Relaxed structures from a DFT study of these cases:
- C on O's site with added H near the interface of amorphous SiO2 on amorphous InGaZnO4
- C on O's site near the interface of amorphous SiO2 on amorphous InGaZnO4

They can include metastable forms and reference structures, such as a clean host or a free molecule. Learned potentials proposed many of the starting structures, and made any amorphous part.

A periodic cell (CGa20In20O149Si35Zn20, charge +4), relaxed in r2SCAN:
245
Lattice="11 0 0 0 11 0 0 0 26.3236" pbc="T T T"
Si 9.37 10.084 0.158
Zn 0.598 5.614 0.349
O 6.713 1.786 0.375
O 7.699 9.978 0.378
O 4.647 10.204 0.413
O 4.625 3.633 0.542
O 1.684 7.334 0.516
Zn 8.755 2.121 0.6
O 1.946 2.323 0.618
O 9.923 0.523 0.689
O 1.871 10.239 0.691
In 5.493 5.667 0.818
O 9.68 5.816 0.846
Ga 6.29 0.102 0.888
O 10.135 8.952 1.047
O 6.798 7.333 1.304
In 0.881 0.814 1.644
Zn 2.912 3.691 1.75
In 8.947 7.398 1.819
Ga 0.956 8.62 1.774
O 1.142 4.678 2.04
O 9.128 3.057 2.202
Zn 4.373 9.618 2.459
O 4.385 5.578 2.563
O 6.082 10.914 2.709
Ga 10.717 3.682 2.78
O 2.568 8.593 2.78
O 6.089 3.018 3.036
O 10.916 7.429 3.004
O 3.341 0.163 3.106
O 0.502 10.259 3.142
O 0.597 2.073 3.394
Zn 6.518 7.463 3.4
O 3.321 2.996 3.517
Zn 3.54 7.073 3.493
O 8.23 8.497 3.54
In 4.838 1.493 3.635
Zn 7.894 2.715 3.642
Ga 5.4 4.56 3.735
Zn 0.844 5.866 3.822
O 6.952 5.672 3.958
O 4.994 8.429 3.963
Ga 2.179 10.069 4.034
Zn 7.465 10.292 3.998
O 8.511 0.919 4.28
O 10.436 4.589 4.346
In 10.565 0.547 4.701
Ga 2.115 2.295 4.693
In 9.941 8.178 4.732
O 2.485 6.176 4.832
O 1.729 0.55 5.312
O 4.809 4.626 5.46
O 2.604 9.02 5.542
O 7.24 3.162 5.607
O 4.6 1.734 5.71
In 7.594 5.356 5.888
O 0.181 6.897 5.872
Zn 4.641 8.757 5.915
O 10.301 9.806 5.895
Zn 10.685 3.646 6.037
O 7.184 10.232 5.974
O 1.777 3.524 6.061
Ga 3.118 4.888 6.2
O 10.166 1.798 6.337
Ga 1.892 7.452 6.306
In 8.023 1.328 6.432
O 8.659 7.298 6.401
Ga 5.517 3.281 6.609
O 5.909 7.492 6.718
Ga 7.345 8.634 6.872
O 9.301 4.697 7.055
In 2.058 10.463 7.194
Ga 4.586 0.768 7.332
Ga 10.132 6.327 7.276
O 2.864 6.299 7.385
O 4.281 9.973 7.457
O 6.179 1.601 7.701
O 6.548 4.783 7.657
O 3.963 3.809 7.767
Zn 10.519 9.412 7.777
O 1.358 8.526 7.878
O 2.903 1.206 7.986
Zn 10.455 1.614 8.396
O 8.542 2.112 8.432
Ga 2.408 2.909 8.398
Zn 5.557 6.565 8.415
O 0.45 10.957 8.493
O 0.588 3.234 8.739
Ga 7.886 3.864 8.656
O 0.181 6.147 8.739
C 7.808 8.997 8.769
O 9.058 9.059 9.07
In 2.17 6.963 9.323
O 4.238 7.671 9.436
Ga 6.601 1.412 9.575
Ga 10.724 4.601 9.691
O 6.991 9.209 9.714
Zn 4.766 4.095 9.77
O 8.88 4.897 9.825
O 4.955 0.581 9.884
O 6.539 3.259 9.912
In 4.634 9.577 9.901
O 3.135 2.99 10.171
Zn 0.971 9.888 10.234
O 6.238 6.185 10.349
O 3.446 5.546 10.498
O 7.673 0.74 10.878
O 1.285 8.05 10.916
O 2.8 10.187 10.917
O 10.448 10.732 10.947
In 3.241 1.195 11.163
Ga 7.887 5.85 11.17
O 0.531 5.046 11.278
Ga 4.716 6.706 11.328
In 8.617 9.872 11.253
O 9.767 2.687 11.454
Zn 2.315 4.215 11.48
O 8.941 7.28 11.65
In 7.736 2.618 11.937
O 1.383 1.883 12.049
O 4.784 8.532 11.993
Ga 10.678 1.181 12.076
O 5.656 2.435 12.326
In 0.13 6.981 12.293
O 7.528 4.653 12.524
Zn 10.561 3.987 12.675
In 2.724 9.02 12.862
O 4.551 5.754 13.033
O 7.638 9.505 13.004
O 3.593 1.07 13.222
O 2.199 6.954 13.317
O 9.856 0.123 13.45
O 2.419 4.263 13.426
Ga 5.783 9.19 13.549
Si 5.12 1.525 13.597
Zn 8.504 7.811 13.566
O 10.384 8.48 13.591
O 5.946 0.13 13.721
O 10.242 5.612 13.66
O 1.32 10.259 13.726
In 5.938 4.267 13.916
Si 3.102 5.698 13.873
Zn 7.87 0.195 14.148
O 8.187 2.145 14.076
In 1.97 2.204 14.109
O 10.828 2.673 14.09
Si 10.8 9.948 14.143
O 6.571 7.65 14.305
O 4.101 9.217 14.532
O 5.121 2.58 14.792
Si 9.47 2.596 15.006
Si 9.771 5.539 15.216
O 3.432 5.685 15.45
O 8.629 6.71 15.399
O 9.142 4.09 15.537
O 6.388 5.278 15.575
Si 6.962 6.742 15.611
O 10.353 10.036 15.711
O 2.05 2.146 16.076
O 0.047 5.799 16.139
Si 4.045 9.731 16.108
O 9.754 1.579 16.223
O 5.408 10.572 16.309
O 2.751 10.626 16.426
O 7.903 10.832 16.413
Si 9.527 0.039 16.676
O 4.385 3.756 17.035
Si 3.588 5.139 16.993
O 6.579 7.503 16.971
O 4.132 8.505 17.14
Si 2.459 1.06 17.175
Si 6.518 0.197 17.282
O 6.31 1.793 17.403
O 2.089 4.984 17.594
Si 0.583 5.564 17.64
Si 4.963 2.561 17.934
O 4.457 6.128 17.937
Si 5.216 7.539 17.862
O 3.792 1.446 18.027
O 1.263 0.906 18.244
O 9.904 10.784 18.207
O 0.58 7.029 18.323
O 10.586 4.578 18.456
O 6.519 10.53 18.759
Si 10.908 0.735 19.079
O 10.059 2.1 19.271
O 5.734 8.072 19.308
O 5.366 3.152 19.394
Si 10.337 3.613 19.729
O 2.625 8.065 19.671
Si 1.147 7.405 19.772
Si 5.876 9.582 19.909
O 4.353 9.959 20.33
O 3.131 4.143 20.373
O 0.261 0.089 20.509
O 0.172 8.461 20.509
O 0.659 3.533 20.648
Si 4.699 3.905 20.636
O 9.104 4.168 20.667
O 1.263 6.067 20.666
O 5.33 5.383 20.901
Si 3.353 8.827 20.903
Si 1.765 4.6 21.074
O 6.687 9.65 21.306
Si 0.636 9.772 21.347
O 2.205 9.612 21.734
O 4.087 7.676 21.822
O 4.877 3.013 21.985
Si 5.038 6.402 22.115
Si 8.786 3.943 22.227
O 7.455 3.085 22.493
O 6.486 6.957 22.57
O 6.041 0.81 22.747
O 1.942 4.625 22.684
O 10.867 9.833 22.756
Si 6.753 10.361 22.772
Si 6.043 2.403 22.908
O 10.085 3.277 22.92
O 8.923 8.051 22.954
O 8.342 10.643 22.994
O 8.58 5.372 23.1
O 4.399 5.495 23.347
Si 7.897 6.867 23.289
Si 9.441 9.543 23.381
Si 2.966 4.918 23.868
O 6.171 9.491 24.015
O 5.717 2.758 24.473
Si 10.582 3.218 24.451
O 0.75 2.106 24.632
O 2.972 3.531 24.755
O 2.441 6.155 24.811
O 7.658 6.875 24.926
O 10.96 4.697 25.046
O 9.652 9.645 24.983
O 2.967 8.955 25.096
O 3.04 0.768 25.165
Si 2.221 2.2 25.319
O 9.182 2.947 25.282
In 8.766 5.079 25.495
Si 2.88 7.434 25.7
In 6.324 8.376 25.684
Si 3.116 10.339 25.948
Si 5.916 3.084 26.025
O 6.902 4.399 26.226
O 4.468 7.206 26.152

A periodic cell (CGa20In20O149Si35Zn20, charge +2), relaxed in r2SCAN:
245
Lattice="11 0 0 0 11 0 0 0 26.3236" pbc="T T T"
Si 9.382 10.063 0.106
O 7.715 10.011 0.244
O 4.701 10.23 0.17
O 6.718 1.833 0.315
O 9.921 0.545 0.528
Zn 8.756 2.126 0.528
O 4.594 3.65 0.527
Zn 0.53 5.66 0.457
O 1.606 7.385 0.514
O 1.967 2.406 0.603
Ga 6.265 0.117 0.68
O 2.007 10.356 0.733
In 5.4 5.722 0.885
O 9.625 5.945 0.853
O 6.659 7.428 1.143
O 10.095 9.009 1.12
In 0.823 0.867 1.527
In 8.73 7.481 1.738
Zn 2.895 3.664 1.919
Ga 0.989 8.624 1.879
O 9.018 3.269 2.022
O 1.068 4.682 2.139
O 6.074 10.824 2.484
O 4.279 5.385 2.609
O 2.76 8.562 2.741
Zn 4.677 9.328 2.651
Ga 10.614 3.653 2.801
O 6.028 2.91 2.962
O 10.994 7.45 3.077
O 0.71 10.254 3.052
O 0.34 2.003 3.174
Zn 7.895 2.577 3.41
O 8.248 8.528 3.443
O 3.167 2.5 3.463
Zn 7.654 10.344 3.548
Zn 3.538 6.946 3.597
In 4.939 1.372 3.706
Ga 5.541 4.523 3.712
O 7.095 5.524 3.792
Zn 0.785 5.838 3.866
O 8.655 0.86 3.999
O 4.006 10.588 4.046
Ga 2.257 10.006 4.062
O 5.083 8.051 4.181
Zn 6.832 7.386 4.32
O 10.28 4.545 4.43
In 10.672 0.594 4.629
In 9.92 8.134 4.764
O 2.412 6.086 4.894
Ga 2.659 2.166 5.212
O 1.755 0.543 5.328
O 7.349 3.037 5.322
O 4.826 4.548 5.398
O 6.712 10.004 5.436
In 8.223 4.968 5.557
O 2.455 8.956 5.563
Zn 4.641 9.311 5.628
O 4.452 1.841 5.814
O 8.236 7.127 5.752
O 10.374 9.836 5.77
O 0.119 6.892 6.03
Zn 10.959 3.701 6.157
O 10.29 1.878 6.286
O 1.948 3.548 6.266
Ga 3.265 4.991 6.3
In 8.202 1.491 6.405
Ga 1.866 7.432 6.379
C 7.49 10.448 6.361
Ga 5.632 3.368 6.662
O 9.599 4.734 7.203
In 2.043 10.405 7.218
O 6.892 4.606 7.35
O 7.851 9.72 7.32
O 4.234 10.085 7.322
O 3.032 6.432 7.389
Ga 7.645 7.752 7.473
O 6.18 1.734 7.63
Ga 4.551 0.853 7.65
Ga 10.365 6.379 7.662
Zn 10.364 9.377 7.7
O 4.074 3.895 7.856
O 2.774 1.265 8.007
O 1.408 8.5 8.023
O 9.389 7.815 8.223
Zn 10.498 1.569 8.359
Ga 2.447 3.015 8.426
O 8.603 2.149 8.456
O 0.348 10.857 8.453
Ga 8.026 3.949 8.634
O 0.619 3.097 8.857
O 0.627 5.862 8.861
Zn 6.048 7.297 9.006
In 2.356 7.014 9.376
Ga 6.716 1.496 9.458
O 4.944 0.713 9.662
O 4.29 7.795 9.674
Zn 4.862 4.234 9.784
Ga 10.832 4.474 9.816
O 6.638 3.34 9.892
O 8.996 4.93 9.889
O 6.77 9.043 9.9
O 3.164 3.068 10.214
Zn 0.924 9.74 10.156
In 4.833 9.693 10.22
O 3.508 5.585 10.599
O 6.251 6.109 10.605
O 7.6 0.737 10.858
O 2.806 10.204 10.891
O 10.265 10.45 10.869
In 8.331 9.684 11.017
In 3.106 1.221 11.069
O 1.375 8.035 11.07
Ga 7.968 5.83 11.265
O 9.751 2.602 11.437
O 0.551 4.954 11.432
Ga 4.72 6.726 11.494
Zn 2.403 4.292 11.555
O 8.978 7.297 11.705
Ga 10.553 0.983 11.892
In 7.716 2.633 11.881
O 1.247 1.697 12.015
O 4.733 8.532 12.188
O 5.675 2.506 12.352
In 0.139 6.932 12.355
O 7.632 4.62 12.614
Zn 10.538 3.884 12.719
In 2.669 8.968 12.871
O 7.607 9.519 12.985
O 3.578 1.148 13.124
O 4.558 5.73 13.159
O 9.907 0.116 13.446
O 2.185 6.884 13.407
O 2.45 4.186 13.497
Si 5.095 1.563 13.576
Zn 8.53 7.896 13.61
O 5.903 0.153 13.701
O 10.197 5.564 13.679
O 10.431 8.447 13.687
Ga 5.762 9.22 13.665
O 1.353 10.255 13.811
Zn 7.889 0.218 13.942
In 5.989 4.241 13.956
Si 3.091 5.636 13.96
In 1.876 2.068 14.059
O 8.192 2.133 14.074
O 10.83 2.708 14.203
Si 10.816 9.943 14.172
O 6.615 7.721 14.426
O 4.053 9.222 14.608
O 5.128 2.563 14.815
Si 9.44 2.589 15.044
Si 9.754 5.505 15.233
O 3.395 5.681 15.541
O 8.652 6.702 15.466
O 9.082 4.078 15.583
O 6.38 5.298 15.605
Si 6.994 6.745 15.679
O 10.337 10.055 15.73
O 2.12 2.066 16.024
O 0.067 5.734 16.125
Si 4.022 9.705 16.175
O 9.697 1.58 16.273
O 5.368 10.586 16.336
O 7.879 10.79 16.465
O 2.716 10.549 16.572
Si 9.488 0.032 16.693
O 4.381 3.745 17.071
Si 3.579 5.123 17.06
O 6.622 7.445 17.079
Si 2.458 1.043 17.194
O 4.179 8.475 17.194
Si 6.504 0.189 17.29
O 6.307 1.786 17.427
Si 0.578 5.55 17.636
O 2.08 4.959 17.673
Si 5.241 7.504 17.93
Si 4.96 2.545 17.957
O 4.454 6.104 18.015
O 3.782 1.439 18.062
O 1.236 0.993 18.248
O 9.905 10.78 18.221
O 0.573 7.036 18.283
O 10.552 4.591 18.45
O 6.495 10.523 18.769
Si 10.889 0.76 19.072
O 10.017 2.109 19.283
O 5.37 3.141 19.414
O 5.736 8.061 19.378
O 2.613 8.102 19.639
Si 10.312 3.624 19.719
Si 1.142 7.424 19.729
Si 5.876 9.591 19.932
O 3.124 4.126 20.376
O 4.354 9.972 20.355
O 0.265 0.112 20.495
O 0.162 8.475 20.468
O 0.648 3.549 20.619
Si 4.693 3.903 20.644
O 1.271 6.081 20.612
O 9.087 4.187 20.652
O 5.31 5.387 20.896
Si 3.336 8.841 20.891
Si 1.754 4.613 21.049
O 6.723 9.711 21.301
Si 0.618 9.782 21.319
O 2.183 9.619 21.717
O 4.052 7.68 21.798
O 4.882 3.02 21.992
Si 5.016 6.419 22.102
Si 8.785 3.97 22.217
O 7.472 3.078 22.469
O 6.466 6.98 22.529
O 1.909 4.671 22.655
O 10.835 9.847 22.713
O 6.053 0.836 22.788
Si 6.746 10.377 22.788
Si 6.054 2.432 22.922
O 10.112 3.353 22.904
O 8.907 8.054 22.876
O 8.553 5.394 23.048
O 8.326 10.632 23.101
O 4.362 5.54 23.335
Si 7.88 6.879 23.25
Si 9.441 9.51 23.385
Si 2.913 4.998 23.853
O 6.092 9.462 23.943
O 5.726 2.841 24.462
Si 10.564 3.299 24.455
O 0.733 2.191 24.644
O 2.951 3.617 24.73
O 2.341 6.255 24.729
O 7.649 6.905 24.872
O 9.739 9.513 24.974
O 3.014 0.844 25.098
O 10.922 4.76 25.102
O 2.87 9.008 25.061
O 9.132 3.012 25.219
Si 2.221 2.284 25.314
In 8.718 5.128 25.543
In 6.202 8.364 25.617
Si 2.781 7.492 25.678
Si 3.137 10.405 25.88
Si 5.899 3.153 26.027
O 4.345 7.2 26.126
O 6.852 4.482 26.247

A periodic cell (CGa20In20O149Si35Zn20, charge +3, net moment 1 μB), relaxed in r2SCAN:
245
Lattice="11 0 0 0 11 0 0 0 26.3236" pbc="T T T"
Si 9.296 10.114 0.101
O 7.628 10.045 0.249
O 6.635 1.883 0.354
Zn 0.518 5.731 0.41
O 4.521 10.319 0.422
O 1.586 7.436 0.541
O 9.802 0.598 0.564
Zn 8.658 2.19 0.559
O 1.892 2.461 0.63
O 4.535 3.711 0.567
Ga 6.188 0.158 0.695
O 1.803 10.382 0.731
In 5.377 5.771 0.924
O 9.632 5.988 0.922
O 6.724 7.409 1.112
O 10.029 9.062 1.107
In 0.701 0.964 1.543
Ga 0.891 8.743 1.845
Zn 2.846 3.735 1.898
In 8.743 7.513 1.853
O 8.968 3.382 2.023
O 1.041 4.786 2.14
Zn 4.523 9.504 2.522
O 6.065 10.991 2.525
O 4.259 5.512 2.658
Ga 10.563 3.794 2.796
O 2.611 8.675 2.763
O 6.013 3.104 3.08
O 10.858 7.596 3.121
O 0.582 10.387 3.094
O 0.275 2.141 3.188
O 3.139 2.604 3.445
Zn 7.853 2.782 3.45
O 8.189 8.669 3.489
Zn 3.466 7.08 3.569
Zn 7.643 10.506 3.551
In 4.909 1.496 3.675
Ga 5.524 4.724 3.797
Zn 0.733 5.993 3.779
O 7.067 5.759 3.866
O 3.889 10.724 3.969
O 8.562 1.076 4.083
O 5.006 8.22 4.08
Ga 2.148 10.109 4.067
O 10.213 4.729 4.428
Zn 6.755 7.625 4.449
In 10.624 0.745 4.652
O 2.305 6.242 4.876
In 9.803 8.286 4.854
Ga 2.626 2.244 5.177
O 1.7 0.649 5.355
O 6.681 10.119 5.416
O 7.28 3.372 5.528
O 4.793 4.753 5.482
Zn 4.556 9.456 5.508
In 8.232 5.261 5.585
O 2.344 9.072 5.592
O 4.426 1.956 5.8
O 10.19 10.026 5.819
O 8.068 7.382 5.982
Zn 10.915 3.891 6.146
O 1.893 3.632 6.182
Ga 3.128 5.066 6.22
O 10.994 7.097 6.159
In 8.156 1.666 6.343
O 10.236 2.08 6.254
Ga 1.774 7.545 6.414
C 7.367 10.645 6.353
Ga 5.582 3.547 6.731
O 4.258 10.167 7.231
In 2.068 10.522 7.242
O 9.508 4.913 7.256
O 2.832 6.417 7.38
O 7.601 10.035 7.437
Ga 4.609 0.92 7.607
O 6.163 1.911 7.641
O 6.686 4.904 7.697
Zn 10.361 9.587 7.728
Ga 10.254 6.569 7.789
O 4.034 3.993 7.912
Ga 7.571 8.178 7.92
O 2.86 1.316 8.086
O 1.448 8.644 8.158
Zn 10.511 1.728 8.286
O 0.371 0.049 8.393
O 8.598 2.227 8.418
O 9.376 8.076 8.395
Ga 2.506 3.055 8.497
Ga 7.998 3.994 8.7
Zn 5.853 6.468 8.692
O 0.681 3.233 8.796
O 0.529 6.056 8.97
O 4.437 7.644 9.211
Ga 6.834 1.409 9.414
In 2.438 6.983 9.401
O 5.113 0.533 9.578
O 6.997 8.819 9.672
Ga 10.88 4.548 9.812
Zn 4.927 4.045 9.925
O 9.038 4.893 9.941
O 6.707 3.232 9.964
In 4.976 9.454 9.954
Zn 1.061 9.597 10.063
O 3.258 2.98 10.281
O 3.604 5.56 10.636
O 6.329 5.981 10.619
O 2.98 10.04 10.745
O 7.747 0.577 10.763
O 10.411 10.277 10.793
In 3.228 1.054 11.001
In 8.489 9.494 10.956
O 1.515 7.942 11.129
Ga 8.036 5.739 11.343
O 9.835 2.468 11.398
O 0.648 4.865 11.434
Zn 2.491 4.216 11.595
Ga 4.871 6.519 11.637
O 9.067 7.209 11.706
Ga 10.65 0.837 11.797
O 1.351 1.529 11.938
In 7.81 2.484 11.872
O 4.85 8.368 12.045
O 5.771 2.352 12.334
In 0.265 6.822 12.396
O 7.706 4.482 12.639
Zn 10.619 3.756 12.684
In 2.767 8.863 12.809
O 7.683 9.373 12.884
O 3.668 0.983 13.069
O 4.668 5.537 13.229
O 2.313 6.754 13.398
O 9.978 10.976 13.353
Si 5.176 1.403 13.542
O 2.519 4.054 13.518
Zn 8.626 7.798 13.621
Ga 5.85 9.088 13.579
O 6.005 0.004 13.653
O 10.272 5.443 13.653
O 10.527 8.331 13.691
O 1.435 10.156 13.767
Zn 7.983 0.075 13.876
In 1.942 1.88 14.005
O 8.258 2 14.049
In 6.129 4.046 14.04
Si 3.17 5.493 13.998
Si 10.896 9.844 14.137
O 10.9 2.564 14.15
O 6.689 7.607 14.39
O 4.148 9.111 14.522
O 5.198 2.38 14.803
Si 9.518 2.467 15.008
Si 9.822 5.388 15.209
O 8.718 6.589 15.431
O 9.142 3.959 15.527
O 6.446 5.198 15.632
O 3.441 5.592 15.572
Si 7.059 6.647 15.669
O 10.372 9.977 15.678
O 2.174 1.94 15.968
O 0.126 5.616 16.109
Si 4.101 9.597 16.105
O 9.767 1.48 16.249
O 5.426 10.501 16.294
O 2.784 10.431 16.486
O 7.921 10.717 16.461
Si 9.532 10.937 16.674
Si 2.511 0.914 17.139
O 4.396 3.65 17.07
Si 3.62 5.045 17.095
O 6.694 7.363 17.062
O 4.25 8.359 17.114
Si 6.538 0.116 17.277
O 6.333 1.714 17.438
Si 0.603 5.479 17.64
O 2.12 4.924 17.71
Si 5.305 7.423 17.91
O 3.818 1.32 18.026
Si 4.973 2.452 17.968
O 4.529 6.018 18.024
O 1.288 0.843 18.184
O 9.953 10.674 18.196
O 0.531 6.975 18.261
O 10.583 4.511 18.444
O 6.505 10.458 18.759
Si 10.945 0.665 19.03
O 10.096 2.025 19.218
O 5.322 3.063 19.436
O 5.764 8.009 19.357
O 2.562 8.043 19.602
Si 10.335 3.532 19.705
Si 1.086 7.379 19.711
Si 5.852 9.542 19.918
O 4.31 9.903 20.28
O 3.111 4.154 20.401
O 0.309 0.062 20.474
O 0.119 8.437 20.46
O 9.063 4.04 20.601
O 1.2 6.043 20.605
O 0.644 3.498 20.651
Si 4.672 3.868 20.656
Si 3.303 8.776 20.845
O 5.347 5.329 20.922
Si 1.722 4.599 21.069
Si 0.606 9.732 21.316
O 6.632 9.693 21.327
O 4.033 7.62 21.743
O 2.167 9.534 21.713
O 4.822 2.994 22.014
Si 5.011 6.386 22.096
Si 8.746 3.937 22.175
O 7.419 3.082 22.491
O 6.43 7 22.555
O 1.873 4.7 22.677
O 10.814 9.845 22.707
O 6.002 0.838 22.829
Si 6.696 10.382 22.801
Si 6.004 2.435 22.947
O 10.056 3.338 22.916
O 8.551 5.41 22.89
O 8.877 8.077 22.859
O 8.285 10.644 23.056
Si 7.888 6.857 23.187
O 4.34 5.537 23.345
Si 9.405 9.534 23.362
Si 2.887 5.019 23.869
O 6.058 9.509 24.011
O 5.662 2.862 24.485
Si 10.5 3.335 24.463
O 0.667 2.226 24.68
O 2.902 3.64 24.756
O 2.344 6.277 24.774
O 7.691 6.857 24.822
O 9.658 9.578 24.965
O 10.861 4.806 25.097
O 2.847 9.055 25.118
O 2.944 0.873 25.164
Si 2.154 2.321 25.34
O 9.076 3.064 25.254
In 8.69 5.16 25.636
In 6.297 8.311 25.59
Si 2.776 7.529 25.713
Si 5.827 3.2 26.042
Si 3.021 10.445 25.959
O 4.346 7.262 26.167
O 6.795 4.515 26.27

A periodic cell (CGa20In20O149Si35Zn20, charge +4), relaxed in r2SCAN:
245
Lattice="11 0 0 0 11 0 0 0 26.3236" pbc="T T T"
Si 9.296 10.082 0.071
O 7.63 10.045 0.247
O 6.659 1.907 0.348
Zn 0.649 5.762 0.251
Zn 8.678 2.18 0.444
O 9.804 0.587 0.466
O 1.899 2.372 0.549
O 1.751 7.444 0.492
O 4.52 10.416 0.477
O 4.573 3.748 0.563
Ga 6.225 0.183 0.706
O 1.795 10.354 0.67
In 5.477 5.794 0.937
O 9.779 6.019 0.912
O 6.901 7.378 1.103
O 10.062 9.094 1.11
In 0.658 0.928 1.461
Zn 2.896 3.657 1.741
Ga 1.066 8.756 1.705
O 9.091 3.405 1.863
O 1.235 4.801 1.922
In 8.87 7.495 1.933
Zn 4.597 9.657 2.53
O 6.178 0.083 2.556
Ga 10.711 3.866 2.586
O 4.455 5.697 2.71
O 2.715 8.831 2.738
O 0.361 2.184 3.05
O 0.097 7.627 2.951
O 6.136 3.278 3.098
O 0.557 10.407 3.169
Zn 7.979 2.908 3.319
O 3.254 2.695 3.376
Zn 3.611 7.242 3.549
Zn 0.962 5.993 3.6
O 8.392 8.7 3.634
Zn 7.739 10.559 3.621
In 5.032 1.646 3.682
Ga 5.639 4.878 3.878
Ga 2.22 10.269 4.032
O 3.956 10.884 3.981
O 8.593 1.22 4.083
O 10.478 4.83 4.141
O 7.177 5.911 4.114
O 5.115 8.412 4.073
In 10.353 8.738 4.521
In 10.69 0.993 4.643
Zn 6.847 7.799 4.585
O 2.406 6.421 4.83
Ga 2.672 2.396 5.097
O 1.744 0.805 5.332
O 4.847 4.868 5.546
Zn 4.622 9.615 5.492
O 6.773 10.211 5.479
O 7.175 3.427 5.643
O 2.229 9.227 5.563
O 4.431 2.069 5.811
O 10.101 10.288 5.797
Zn 10.876 4.157 5.901
O 1.876 3.785 5.994
O 10.967 7.394 6.048
In 7.748 5.427 6.091
O 10.26 2.334 6.209
Ga 3.123 5.155 6.182
In 8.216 1.779 6.303
Ga 1.787 7.64 6.324
O 7.149 7.418 6.54
C 7.338 10.804 6.452
Ga 5.496 3.456 6.735
O 9.554 5.167 7.095
O 4.172 10.233 7.201
In 2.039 10.665 7.231
O 2.613 6.427 7.38
O 7.324 10.289 7.629
Ga 10.243 6.803 7.659
Zn 10.307 9.804 7.704
Ga 4.616 0.874 7.823
O 6.117 1.895 7.758
O 3.996 4.192 7.889
O 6.627 4.774 7.882
Ga 7.47 8.393 8.027
Zn 10.635 1.974 8.188
O 1.444 8.788 8.194
O 0.355 0.235 8.336
O 2.905 1.406 8.311
O 9.306 8.282 8.261
O 8.652 2.191 8.398
Ga 2.653 3.2 8.691
Zn 5.154 5.794 8.817
O 0.808 3.417 8.855
Ga 7.888 3.82 8.876
O 0.347 6.309 9.013
O 4.409 7.543 9.096
Ga 6.942 1.169 9.4
In 2.333 7.09 9.392
O 5.172 0.359 9.648
Ga 10.819 4.721 9.734
O 6.955 8.625 9.761
O 8.956 4.871 9.938
In 4.937 9.284 10.021
O 6.841 2.933 10.127
Zn 1.028 9.564 10.057
O 3.419 3.01 10.46
O 3.344 5.696 10.688
O 10.364 10.193 10.73
O 7.775 0.376 10.82
O 6.087 5.58 10.751
O 2.975 9.963 10.762
Zn 5.231 3.637 10.917
In 3.145 0.99 10.952
In 8.481 9.329 11.07
O 1.446 7.961 11.21
O 9.789 2.376 11.394
O 0.531 4.868 11.412
Ga 7.912 5.612 11.382
Zn 2.373 4.25 11.601
Ga 10.598 0.745 11.736
Ga 4.707 6.422 11.713
O 8.877 7.129 11.732
O 1.296 1.456 11.879
In 7.83 2.246 11.986
O 4.827 8.264 12.061
O 5.712 2.31 12.346
In 0.279 6.759 12.458
Zn 10.524 3.711 12.636
O 7.672 4.324 12.678
In 2.718 8.835 12.831
O 3.594 0.944 13.043
O 7.655 9.291 13.016
O 4.604 5.339 13.243
O 9.908 10.914 13.312
O 2.31 6.686 13.43
Si 5.089 1.331 13.545
O 2.386 3.994 13.53
Ga 5.819 9.001 13.606
O 5.948 10.954 13.592
O 10.206 5.397 13.655
Zn 8.579 7.674 13.674
O 10.473 8.284 13.66
O 1.376 10.136 13.765
In 1.851 1.804 13.978
Si 3.111 5.384 14.034
O 8.186 1.91 14.142
O 10.828 2.517 14.113
Si 10.834 9.802 14.109
Zn 7.914 10.959 14.074
In 6.178 3.952 14.183
O 6.588 7.467 14.408
O 4.116 9.053 14.516
O 5.156 2.297 14.809
Si 9.493 2.414 15.031
Si 9.797 5.336 15.223
O 8.68 6.534 15.448
O 9.11 3.907 15.541
O 3.422 5.522 15.591
Si 7.021 6.585 15.718
O 10.319 9.921 15.653
O 6.437 5.121 15.752
O 2.139 1.873 15.939
O 0.115 5.58 16.093
Si 4.082 9.538 16.105
O 9.785 1.429 16.262
O 5.421 10.437 16.257
O 7.902 10.696 16.404
O 2.767 10.373 16.46
Si 9.522 10.887 16.675
Si 2.485 0.853 17.115
O 4.37 3.597 17.08
Si 3.602 4.997 17.122
O 6.683 7.339 17.091
O 4.241 8.312 17.123
Si 6.512 0.068 17.257
O 6.303 1.663 17.417
Si 0.586 5.448 17.634
O 2.1 4.889 17.723
Si 5.29 7.383 17.937
O 3.793 1.258 18.001
Si 4.944 2.394 17.971
O 4.52 5.973 18.037
O 1.264 0.748 18.156
O 9.919 10.609 18.196
O 0.508 6.944 18.252
O 10.562 4.463 18.401
O 6.503 10.398 18.728
Si 10.931 0.599 19.022
O 10.104 1.971 19.177
O 5.305 2.994 19.436
O 5.755 7.97 19.378
O 2.55 8.015 19.58
Si 10.333 3.48 19.663
Si 1.074 7.349 19.701
Si 5.849 9.513 19.918
O 4.305 9.873 20.259
O 3.118 4.134 20.39
O 0.296 0.018 20.471
O 9.039 3.967 20.524
O 0.113 8.403 20.462
O 0.647 3.469 20.605
Si 4.675 3.832 20.649
O 1.194 6.011 20.589
Si 3.301 8.739 20.825
O 5.374 5.287 20.888
Si 1.72 4.568 21.047
Si 0.611 9.694 21.319
O 6.63 9.697 21.318
O 4.034 7.576 21.71
O 2.174 9.497 21.703
O 4.817 2.965 22.012
Si 8.74 3.915 22.101
Si 5.03 6.353 22.056
O 7.417 3.07 22.463
O 6.431 6.986 22.539
O 1.876 4.669 22.66
O 8.574 5.411 22.737
O 10.839 9.81 22.723
O 10.064 3.331 22.832
O 8.868 8.071 22.79
Si 6.721 10.377 22.797
O 6.016 0.826 22.852
Si 6.012 2.425 22.94
O 8.316 10.644 23.024
Si 7.913 6.823 23.116
O 4.366 5.487 23.295
Si 9.406 9.505 23.332
Si 2.921 4.981 23.83
O 6.117 9.496 24.019
Si 10.516 3.353 24.372
O 5.68 2.875 24.477
O 0.672 2.229 24.592
O 2.928 3.608 24.729
O 2.43 6.254 24.758
O 7.767 6.794 24.76
O 9.608 9.488 24.948
O 10.89 4.821 25.009
O 2.945 0.835 25.082
O 2.972 9.056 25.09
O 9.095 3.098 25.173
Si 2.154 2.281 25.258
In 6.459 8.279 25.566
In 8.761 5.167 25.685
Si 2.928 7.52 25.654
Si 3.067 10.449 25.929
Si 5.856 3.224 26.027
O 4.495 7.257 26.101
O 6.843 4.519 26.265
